First-principles data

| Formula | Space group | Method | Calculated band gap [eV] |
|---|---|---|---|
| Rb₂Pd | Fm3̄m, #225 | G0W0 with spin-orbit coupling | 1.69 |
| Hf₂TiPt₃Zn₃ | Pnma, #62 | DFT (r2SCAN) | 0.00 |
| Pb₁₅Ti₁₆SnO₄₈ | P4mm, #99 | hybrid DFT (HSE06) | 2.72 |
| Ag₂AuGe₂Si₃P₆ | I4̄2m, #121 | hybrid DFT (HSE06) | 0.79 |